formula  symmetry  system  theory  electron affinity (EA) [eV]
Cu₂Ga₂Te₃Se (110) surface  C2  Cu-terminated, with Te and Cu beneath, from the bulk band edges  r²SCAN+rVV10  4.05
barium calcium vanadium oxide BaCa₂V₂O₈  R-3  (01-15)-oriented surface, O-terminated, with O and O beneath, from the bulk band edges  r2SCAN  3.33